Simulation summary

intermetallic Ag12ZnAl3 (P4/mmm) | r2SCAN meta-GGA | absorption of a small sphere in water (400 to 700 nm): 25 μm²/μm³ | absorption of a small sphere in water (700 to 1350 nm): 1.7 μm²/μm³
intermetallic Mn2FeGa (Fm-3m) | r2SCAN meta-GGA | absorption of a small sphere in water (400 to 700 nm): 15 μm²/μm³ | absorption of a small sphere in water (700 to 1350 nm): 5.3 μm²/μm³
intermetallic ScNi (Cmcm) | r2SCAN meta-GGA | absorption of a small sphere in water (400 to 700 nm): 16 μm²/μm³ | absorption of a small sphere in water (700 to 1350 nm): 5.4 μm²/μm³
intermetallic BaPd3Cu2 (P6/mmm) | r2SCAN meta-GGA | absorption of a small sphere in water (400 to 700 nm): 16 μm²/μm³ | absorption of a small sphere in water (700 to 1350 nm): 3.6 μm²/μm³
Zr5C4N (R-3m) | r2SCAN meta-GGA | absorption of a small sphere in water (400 to 700 nm): 13 μm²/μm³ | absorption of a small sphere in water (700 to 1350 nm): 8.5 μm²/μm³
Mn2CoInC (P4/mmm) | r2SCAN meta-GGA | absorption of a small sphere in water (400 to 700 nm): 16 μm²/μm³ | absorption of a small sphere in water (700 to 1350 nm): 7.3 μm²/μm³
rubidium ytterbium fluoride RbYbF3 (Pm-3m) | r2SCAN meta-GGA | absorption of a small sphere in water (400 to 700 nm): 4.1 μm²/μm³ | absorption of a small sphere in water (700 to 1350 nm): 1.4 μm²/μm³
intermetallic CoNiZnAl (P4mm) | r2SCAN meta-GGA | absorption of a small sphere in water (400 to 700 nm): 22 μm²/μm³ | absorption of a small sphere in water (700 to 1350 nm): 5.2 μm²/μm³